Relaxed structures from a DFT study of these cases:
- a Si vacancy with added 3 H near the interface of SiO2 on Si0.75Ge0.25(001) strained to Si
- a Si vacancy near the interface of SiO2 on Si0.75Ge0.25(001) strained to Si

They can include metastable forms and reference structures, such as a clean host or a free molecule. Learned potentials proposed many of the starting structures, and made any amorphous part.

A periodic cell (Ge20H9O69Si112, charge -1), relaxed in HSE06:
210
Lattice="10.8886 0 0 0 10.8886 0 0.5327 0.1803 30.2467" pbc="T T T"
O 2.829 8.195 0.161
O 8.333 2.714 0.262
Si 1.671 7.102 0.606
Si 3.945 9.318 0.643
Si 1.292 1.279 0.72
Si 4.417 4.132 0.652
Si 7.257 1.572 0.775
Si 7.47 7.385 0.778
Si 9.159 9.113 0.759
Si 9.447 3.781 0.85
Si 2.829 5.428 1.86
Si 5.593 8.207 1.949
Si 2.829 0.033 1.977
Si 8.331 5.527 1.976
Si 0.11 8.206 1.969
Si 5.691 2.775 2.058
Si 8.301 10.856 2.1
Si 0.059 2.611 2.18
Si 4.221 1.405 3.32
Si 1.515 4.074 3.318
Si 4.218 6.785 3.268
Si 7.011 4.154 3.401
Si 9.714 6.809 3.37
Si 1.482 9.551 3.351
Si 6.864 9.555 3.408
Si 9.625 1.283 3.522
Si 2.888 2.762 4.703
Ge 5.548 5.451 4.746
Si 2.884 8.176 4.66
Si 8.311 8.187 4.697
Ge 5.516 0.028 4.783
Si 8.324 2.762 4.779
Ge 0.153 5.418 4.753
Ge 0.136 10.823 4.842
Ge 1.535 1.401 6.147
Si 4.2 4.078 6.148
Ge 1.545 6.836 6.128
Ge 6.963 6.846 6.141
Si 4.168 9.507 6.14
Ge 6.941 1.413 6.169
Si 9.676 4.069 6.172
Si 9.62 9.469 6.18
Si 0.142 2.738 7.545
Si 5.555 2.759 7.54
Si 2.881 5.445 7.527
Si 8.321 5.436 7.516
Si 5.562 8.203 7.52
Si 11.012 8.155 7.529
Si 2.857 10.875 7.53
Si 8.304 10.878 7.523
Si 4.199 1.383 8.868
Si 9.656 1.36 8.872
Si 1.53 4.076 8.887
Si 6.957 4.086 8.88
Si 4.208 6.841 8.881
Si 9.664 6.794 8.883
Si 1.487 9.518 8.88
Si 6.938 9.538 8.89
Si 8.307 2.715 10.234
Si 8.329 8.188 10.221
Si 2.894 2.741 10.265
Ge 5.569 5.449 10.256
Ge 11.039 5.422 10.27
Si 2.85 8.188 10.258
Ge 5.538 10.908 10.266
Ge 10.99 10.86 10.278
Si 9.663 4.021 11.62
Ge 1.55 1.356 11.664
Ge 6.915 1.415 11.694
Si 4.228 4.083 11.681
Ge 6.973 6.838 11.651
Ge 1.48 6.864 11.703
Si 9.675 9.44 11.667
Si 4.159 9.565 11.664
Si 11.041 2.713 13.01
Si 8.319 5.373 12.963
Si 2.908 5.458 13.036
Si 5.549 8.231 12.973
Si 8.261 10.808 12.957
Si 5.561 2.803 13.147
Si 10.81 7.983 13.112
Si 2.865 10.891 13.14
H 9.316 6.303 13.604
Si 9.631 1.281 14.233
Si 1.384 9.382 14.218
Si 1.574 4.045 14.361
Si 4.26 6.895 14.364
Si 6.846 9.564 14.388
Si 4.199 1.44 14.528
Si 7.016 4.158 14.471
H 10.305 6.303 15.248
H 8.86 7.257 15.226
Si 10.916 10.71 15.537
Si 8.398 2.658 15.663
Si 2.774 8.168 15.671
Ge 5.79 5.749 15.812
Si 3.031 2.979 15.909
Ge 0.324 5.288 15.918
Si 8.089 8.31 15.906
Ge 5.578 10.946 15.887
O 1.084 0.803 16.324
Si 10.091 3.541 17.01
Si 7.327 1.183 17.124
Si 4.235 4.602 17.054
Si 1.874 6.558 17.146
Si 3.932 9.634 17.056
Si 9.413 9.77 17.068
Si 0.832 1.944 17.436
O 2.319 2.604 17.397
Ge 6.83 7.197 17.565
O 8.425 10.965 17.643
O 3.125 5.645 17.683
H 3.014 10.569 17.758
O 5.047 3.959 18.312
O 6.848 2.031 18.437
H 9.641 3.89 18.372
O 1.122 7.204 18.444
O 10.028 8.978 18.376
Si 5.236 8.576 18.632
O 0.402 1.193 18.807
Si 6.342 3.416 19.088
Si 10.643 7.687 19.137
O 7.553 4.501 19.161
O 9.577 6.451 19.174
Si 8 6.059 19.38
O 5.878 9.853 19.473
O 4.616 7.599 19.805
Si 10.953 1.244 20.373
O 5.849 3.119 20.587
O 11.041 8.162 20.636
O 9.359 1.187 20.723
O 0.674 2.621 20.929
O 4.645 0.809 21.038
O 7.759 6.349 20.98
Si 5.63 10.424 20.965
O 0.718 10.793 21.023
O 3.264 3.001 21.237
Si 4.531 7.716 21.412
Si 4.721 2.37 21.452
O 7.049 10.907 21.544
Si 10.934 9.442 21.609
O 1.597 4.986 21.666
Si 8.602 0.261 21.825
Si 1.794 3.366 21.805
O 3.022 7.317 21.828
O 4.94 9.233 21.832
O 9.356 9.72 21.86
O 5.521 6.705 22.185
Si 7.015 6.143 22.402
Si 2.32 6.089 22.601
O 6.981 4.587 22.872
O 5.212 2.562 22.985
O 0.774 9.138 23.009
O 8.731 0.962 23.269
O 1.556 2.832 23.309
O 3.473 5.264 23.378
O 7.699 6.985 23.609
O 1.311 6.675 23.712
Si 6.206 3.523 23.823
H 2.009 3.249 24.046
Si 0.65 8.064 24.198
O 10.004 7.771 24.514
Si 8.091 1.222 24.716
O 7.212 2.577 24.657
O 5.344 4.364 24.906
Si 3.93 5.127 24.906
Si 8.568 7.24 24.946
O 7.186 10.824 25.157
O 1.355 8.637 25.514
O 2.757 4.217 25.565
O 4.062 6.58 25.58
O 9.324 1.463 25.732
O 8.719 5.84 25.76
O 7.938 8.387 25.909
O 5.431 8.851 25.967
H 2.826 10.612 26.086
Si 6.874 9.583 26.16
O 0.761 2.703 26.399
Si 4.543 7.678 26.667
Si 2.138 9.452 26.664
Si 10.153 2.25 26.865
Si 2.033 3.582 26.86
O 9.357 3.627 27.206
Si 8.969 5.204 27.228
O 3.24 8.414 27.285
O 3.115 2.642 27.594
O 5.288 4.175 27.667
O 6.914 10.216 27.654
O 1.617 4.798 27.822
O 5.401 6.854 27.777
O 1.085 9.976 27.775
O 10.181 6.039 27.933
O 5.363 1.473 27.998
O 10.336 1.193 28.084
O 7.601 5.375 28.06
Si 4.565 2.848 28.271
Si 6.022 5.466 28.344
Si 6.151 0.258 28.738
Si 0.577 5.546 28.8
Si 11.018 10.786 28.798
O 9.923 9.764 29.423
O 1.387 6.74 29.521
H 7.727 7.331 29.589
O 5.111 10.214 29.552
O 7.223 0.958 29.71
O 4.412 3.157 29.85
O 10.911 4.473 29.858
O 5.774 5.383 29.945
H 2.38 2.404 29.999
O 0.964 0.377 30.086
